DFT results

| compound | symmetry | method | unscreened intraband plasma energy [eV] | smallest principal Drude plasma energy ħω_p [eV] | lowest plasmon energy [eV] | solar absorptance α_s (opaque) [%] | T_vis of a 10 nm film [%] | spectral width of the indefinite-permittivity range [eV] |
|---|---|---|---|---|---|---|---|---|
| Ca2NiCoN2 | P42/mnm | r2SCAN | 2.74 | 0.58 | 10.93 | 59 | 44 | 0.15 |